{"compound": "ordered Rb0.5K0.5Au", "space_group": "#38", "method": "DFT-PBEsol", "volume [Å³/atom]": 33.2}
{"compound": "Y3UBi4", "space_group": "#221", "method": "hybrid DFT (HSE06)", "volume [Å³/atom]": 32.2}
{"compound": "ScSbSe2S", "space_group": "#6", "method": "r2SCAN+rVV10", "volume [Å³/atom]": 25.3}
{"compound": "VW4Sn", "space_group": "#38", "method": "DFT-PBEsol", "volume [Å³/atom]": 15.9}
{"compound": "Sc4P3Se", "space_group": "Pm-3m", "method": "DFT (LDA)", "volume [Å³/atom]": 18.0}
{"compound": "In4AlBP4As2", "space_group": "P1", "method": "hybrid DFT (HSE06)", "volume [Å³/atom]": 22.6}
{"compound": "InGa4AlSb6", "space_group": "#8", "method": "r2SCAN+D4", "volume [Å³/atom]": 29.5}
{"compound": "Cd2ZnSSe2", "space_group": "P3m1", "method": "PET-OMat-S (machine-learned potential)", "volume [Å³/atom]": 26.5}
{"compound": "CaSn3GeO9", "space_group": "#5", "method": "rigid-ion Morse (force field)", "remark": "doubtful: it relaxed to a cell whose proportions differ from the given one's by over 8%", "volume [Å³/atom]": 15.3}
{"compound": "SnGeCSi5", "space_group": "#16", "method": "DFT (LDA)", "volume [Å³/atom]": 18.5}
{"compound": "CuBSTe", "space_group": "I212121", "method": "PET-OMat-S (machine-learned potential)", "volume [Å³/atom]": 17.8}
{"compound": "Mo3PtSe2S2Te4", "space_group": "Cm", "method": "DFT (r2SCAN)", "volume [Å³/atom]": 23.3}
{"compound": "Ca2Ni2Ga3", "space_group": "C2/m", "method": "SevenNet-0 (machine-learned potential)", "volume [Å³/atom]": 18.5}
{"compound": "ZrPtZn2", "space_group": "#216", "method": "DFT-PBEsol", "volume [Å³/atom]": 15.8}
{"compound": "ordered TiS0.5SeTe0.5", "space_group": "#6", "method": "r2SCAN+D3(BJ)", "volume [Å³/atom]": 22.8}
{"compound": "ordered Cs0.5K0.5MgSb0.5As0.5", "space_group": "#44", "method": "AM05", "volume [Å³/atom]": 32.5}
{"compound": "Ta4RhSn", "space_group": "#97", "method": "optPBE-vdW", "volume [Å³/atom]": 18.6}
{"compound": "ZrInSb2", "space_group": "#38", "method": "DFT-PBEsol", "volume [Å³/atom]": 24.2}
{"compound": "Sc2Co3Ga", "space_group": "#194", "method": "SOGGA", "volume [Å³/atom]": 13.5}
{"compound": "BaCa4Zn", "space_group": "#123", "method": "PET-OMAD-S (machine-learned potential)", "volume [Å³/atom]": 37.0}
{"compound": "Bi2SSe2", "space_group": "Cm", "method": "r2SCAN+D3(BJ)", "volume [Å³/atom]": 28.0}
{"compound": "Y3NiLiCuAl3", "space_group": "#190", "method": "DFT-PBEsol", "volume [Å³/atom]": 18.8}
{"compound": "MoPt5", "space_group": "#65", "method": "DFT (r2SCAN)", "volume [Å³/atom]": 15.3}
{"compound": "NbV3O8", "space_group": "#6", "method": "SevenNet-l3i5 (machine-learned potential)", "volume [Å³/atom]": 12.1}